amorphous SiO2 with a surface Si-CH3 density of 4.1 nm⁻², etch step (*O)3Si(CH3) + HF(g) + HF(g) → (*O)3SiF + CH4(g) + HF(g) (HF replacing CH3, with a second HF as the proton's relay), initial d(Si-O) = 1.61, 1.64, 1.66 Å and d(Si-C) = 1.84 Å at the reacting Si, 1.84 Å bond broken, cell area 1.45 nm²
functional: RPBE//r²SCAN+rVV10
remark: r2SCAN+rVV10 missed its lab check on barriers; a higher saddle may lie on the way; may include the release of crowding strain; one patch of a glass that a learned potential made; one site of one small amorphous model
energy barrier from the adsorbed reactants to the transition state: 2.56 eV
transition-state energy minus the sum of the isolated reactant energies: 2.14 eV
transition-state energy relative to the adsorbed products: 3.80 eV

biaxially strained H-covered Si(001)-(2×1), ε = +1.5%, reaction SiCl2(g) + H* → SiHCl2* (insertion in a surface bond) at a surface Si atom, 2.44 nm² slab cell
functional: ωB97M-V//r²SCAN+rVV10
remark: not checked against measurements
activation barrier from the adsorbed state: 0.85 eV
ΔE‡ measured from the infinitely separated reactants: 0.25 eV
energy barrier of the reverse step: 2.10 eV
max(Ej − Ei) over all states i and later states j of the reaction path: 0.85 eV